Calculated properties

When Ca₂Ir₂Cd in Immm, #71 is calculated with r²SCAN, the calculated band gap is 0.00 eV. We ran r²SCAN on the (1 0 1) face of ThMg₂Ge₂ in P4/mmm, #123 and found that its E_surf is 1.11 J m⁻². We ran r²SCAN on M'-YTaO4 in P2/c and found that its net magnetization is 0.00 μB/atom. When Na₇LiLu₈S₁₆ in R-3m, #166 is calculated with HSE06, the volume per atom is 21.6 A^3/atom.